Computed values

When BaPdF5 (Immm) (-0.5% biaxial strain in the (001) plane) is calculated with MACE-MPA-0 (machine-learned potential), the energy relative to the unstrained cell is 0.415 meV/atom and the mean in-plane stress, positive in tension is -0.682 GPa.
When Pb4STe3 (P4/mmm, no. 123) (+1% uniaxial strain along [001]) is calculated with r2SCAN, the energy relative to the unstrained cell is 1.131 meV/atom and the uniaxial stress, positive in tension is 1.098 GPa.
We ran MACE-MPA-0 (machine-learned potential) on Ba3Ga4Ge2 (C2/m, no. 12) (-1.5% biaxial strain in the (001) plane) and found that its energy relative to the unstrained cell is 3.422 meV/atom and its mean in-plane stress, positive in tension is -1.337 GPa.
When Mg4O8SnTi (P-1, no. 2) (-1% biaxial strain in the (001) plane) is calculated with PBEsol, the energy relative to the unstrained cell is 2.174 meV/atom and the mean in-plane stress, positive in tension is -2.632 GPa.
When HgO6Ta2 (P4_2/mnm, no. 136) (+3% biaxial strain in the (001) plane, other dimensions held) is calculated with r2SCAN, the energy relative to the unstrained cell is 26.47 meV/atom and the mean in-plane stress, positive in tension is 10.70 GPa.
When alpha-SnO (P4/nmm) (+1.2% uniaxial strain along [110]) is calculated with HSE06+D3(BJ), the energy relative to the unstrained cell is 1.438 meV/atom and the uniaxial stress, positive in tension is 2.356 GPa.
We ran SevenNet-l3i5 (machine-learned potential) on Fe4NiPd3 (I4/mmm, no. 139) (-1.6% biaxial strain in the (001) plane) and found that its energy relative to the unstrained cell is 5.158 meV/atom and its mean in-plane stress, positive in tension is -4.096 GPa.
When orthorhombic In2O12W3 (-1.5% biaxial strain in the (001) plane) is calculated with r2SCAN+D3(BJ)+SOC, the energy relative to the unstrained cell is 1.612 meV/atom and the mean in-plane stress, positive in tension is -0.956 GPa.